DFT results

Q: What does DFT (r2SCAN) give for BaIrZn2 (Cmcm)?
A: The reflectance (λ = 450 nm) is 49 %, the reflectance (λ = 550 nm) is 53 %, the reflectance (λ = 633 nm) is 55 % and the reflectance (λ = 650 nm) is 54 %.

Q: What does DFT (r2SCAN) give for Ba2Ag3Zn (#69)?
A: The reflectance (λ = 450 nm) is 61 %, the reflectance (λ = 550 nm) is 62 %, the reflectance (λ = 633 nm) is 64 % and the reflectance (λ = 650 nm) is 64 %.

Q: What does DFT (r2SCAN) give for MgInGa (#216)?
A: The reflectance (λ = 450 nm) is 73 %, the reflectance (λ = 550 nm) is 67 %, the reflectance (λ = 633 nm) is 56 % and the reflectance (λ = 650 nm) is 55 %.

Q: What does DFT (r2SCAN) give for Sc2Mn5B4 (Fmmm)?
A: The reflectance (λ = 450 nm) is 47 %, the reflectance (λ = 550 nm) is 49 %, the reflectance (λ = 633 nm) is 53 % and the reflectance (λ = 650 nm) is 53 %.

Q: What does DFT (r2SCAN) give for Y3Au4Ga4 (#71)?
A: The reflectance (λ = 450 nm) is 45 %, the reflectance (λ = 550 nm) is 50 %, the reflectance (λ = 633 nm) is 55 % and the reflectance (λ = 650 nm) is 56 %.

Q: What does DFT (r2SCAN) give for Mg6AgIn5 (#65)?
A: The reflectance (λ = 450 nm) is 83 %, the reflectance (λ = 550 nm) is 83 %, the reflectance (λ = 633 nm) is 78 % and the reflectance (λ = 650 nm) is 77 %.

Q: What does DFT (r2SCAN) give for TaVP (P-62m)?
A: The reflectance (λ = 450 nm) is 56 %, the reflectance (λ = 550 nm) is 59 %, the reflectance (λ = 633 nm) is 62 % and the reflectance (λ = 650 nm) is 62 %.

Task: estimate the DFT (r2SCAN) result for LuCoC2 (#38).
Answer: reflectance (λ = 450 nm) 38 %, reflectance (λ = 550 nm) 35 %, reflectance (λ = 633 nm) 39 % and reflectance (λ = 650 nm) 38 %

Task: estimate the DFT (r2SCAN) result for CaMgIn6 (P-6m2).
Answer: reflectance (λ = 450 nm) 85 %, reflectance (λ = 550 nm) 85 %, reflectance (λ = 633 nm) 86 % and reflectance (λ = 650 nm) 87 %

Q: What does DFT (r2SCAN) give for Sc4NiCu2Ga (R-3m)?
A: The reflectance (λ = 450 nm) is 41 %, the reflectance (λ = 550 nm) is 41 %, the reflectance (λ = 633 nm) is 41 % and the reflectance (λ = 650 nm) is 41 %.

Task: estimate the DFT (r2SCAN) result for YMg3Zn (#11).
Answer: reflectance (λ = 450 nm) 61 %, reflectance (λ = 550 nm) 64 %, reflectance (λ = 633 nm) 63 % and reflectance (λ = 650 nm) 63 %

Q: What does DFT (r2SCAN) give for YPdSn3 (#107)?
A: The reflectance (λ = 450 nm) is 62 %, the reflectance (λ = 550 nm) is 65 %, the reflectance (λ = 633 nm) is 63 % and the reflectance (λ = 650 nm) is 62 %.